Computed values

NiVTeBr$_{2}$ [P-3m1, no. 164], wavelength: 555, thickness: 200; r2SCAN, for the best-conducting or the mean polarisation (remark: above a zero of ε1 at 0.65 eV that is too damped to count); lowest plasmon excitation energy (polarization-averaged or polarized along the best-conducting direction): 17.40 eV
Li$_{2}$O$_{2}$ (dilithium peroxide) [P-6m2, no. 187]; HSE06, on the structure from r2SCAN; high-frequency dielectric constant (HSE06): 2.68
Ba$_{6}$SrBi$_{3}$F$_{8}$ [Pbam, no. 55]; r2SCAN+rVV10; bulk modulus B: 40 GPa
Y4O5S [P-3m1], wavelength: 266, thickness: 1000, diameter: 30, bias: 2, gap: HSE06, bands: semilocal; HSE06, with r2SCAN's spin-orbit correction; calculated bandgap of the photodiode absorber: 4.21 eV